Computed values

the aqueous cleavage of the Si-Si bond of SiH3-SiH3 (a cluster model of silicon) by HF (1 further explicit water, etchant at 1 mol/L, direct path with no adduct) was studied in ωB97M-V/SMD//B3LYP-D4 (remark: this method missed its lab check; a structure keeps a stray imaginary mode), where its Gibbs energy of the transition state relative to the separated reactants (Si-F forms, Si-Si breaks and 2 H transfers, 25 °C) equals 146.4 kJ/mol.
Within LC-ωPBE-D3(BJ)/SMD//B3LYP-D4, the aqueous cleavage of the Hf-O bond of Hf(OH)3-OTi(OH)3 (a cluster model of doped or mixed HfO2) by acid hydrolysis with H3O⁺ (3 additional explicit water molecules, 1 M etchant, hydrolysis) (remark: this method missed its lab check; includes the metal's uptake of water; the metal may hold too few waters; forms with a further bridge, which can be much lower, were left out) is found to have a Gibbs energy of the transition state relative to the separated reactants (Hf-O breaks, 25 °C) of -2.2 kJ/mol.
the aqueous oxidation of the Si-Si bond of Si(BH3⁻)(SiH3)(OH)-SiH3 (a cluster model of silicon with boron) by peracetic acid (+3 explicit H2O, 1 M etchant, 1-step oxidation) was studied in PBE0-D3(BJ)/SMD//B3LYP-D4 (remark: this method missed its lab check), where its Gibbs energy of the transition state relative to the separated reactants (2 Si-O bonds form, Si-Si breaks, O-O breaks and 2 H transfers, 25 °C) equals 84.4 kJ/mol.
Within PBE0-D3(BJ)/SMD//B3LYP-D4, aqueous-phase Cl2 oxidation of the Ge-H bond in the GeH(GeH3)2-H cluster model of Ge (+3 explicit H2O, 1 M etchant, 1-step oxidation) (remark: this method missed its lab check; no saddle was found, so a constrained structure stands in for it) is found to have a Gibbs energy of the transition state relative to the separated reactants (Ge-Cl forms, H-O forms, Ge-H breaks, Cl-Cl breaks and H transfer, 25 °C) of 24.2 kJ/mol.
Zr(OH)3–OZr(OH)3 + H3O⁺(aq) (Zr–O acid hydrolysis, ZrO2 cluster model) (1 extra explicit H2O, etchant concentration 1 mol/L, hydrolytic mechanism) was studied in LC-ωPBE-D3(BJ)/SMD//B3LYP-D4 (remark: this method missed its lab check; includes the metal's uptake of water; the metal may hold too few waters; with so few waters the separated reactants lie too high, so the etchant seems too reactive; forms with a further bridge, which can be much lower, were left out), where its Gibbs energy of the transition state relative to the separated reactants (Zr-O breaks, 25 °C) equals -22.4 kJ/mol and its Gibbs energy of the product complex relative to the separated reactants (25 °C) equals -26.0 kJ/mol.
neutral hydrolysis of the Ta–N bond of TaO(OH)2-NHTaO(OH)2 (a model cluster for the oxidized tantalum nitride surface) in water (3 extra explicit H2O, pure water, hydrolysis reaction) was studied in PBE0-D3(BJ)/SMD//B3LYP-D4 (remark: this method missed its lab check; includes the metal's uptake of water; the metal may hold too few waters; forms with a further bridge, which can be much lower, were left out), where its Gibbs energy of the transition state relative to the separated reactants (Ta-N breaks, 25 °C) equals -56.7 kJ/mol and its Gibbs energy of the product complex relative to the separated reactants (25 °C) equals -144.2 kJ/mol.
Within ωB97M-V/SMD//B3LYP-D4, aqueous-phase oxidation of the Ge-Ge bond of Ge(GeH3)(SiH3)(OH)-GeH3 (SiGe cluster model) by PAA (+3 explicit H2O, 1 M etchant, 1-step oxidation) (remark: this method missed its lab check) is found to have a Gibbs energy of the transition state relative to the separated reactants (2 Ge-O bonds form, Ge-Ge breaks, O-O breaks and H transfer, 25 °C) of 119.6 kJ/mol.
the oxidation of the Si-Si bond in the silicon cluster model Si(SiH3)(OH)2-SiH3 by H2SO5 in aqueous solution (3 more explicit waters, c(etchant) = 1 mol/L, etchant preassembled, oxidation in one step) was studied in PBE0-D3(BJ)/SMD//B3LYP-D4 (remark: this method missed its lab check), where its Gibbs energy of the transition state relative to the separated reactants (2 Si-O bonds form, Si-Si breaks, O-O breaks and 2 H transfers, 25 °C) equals 86.4 kJ/mol.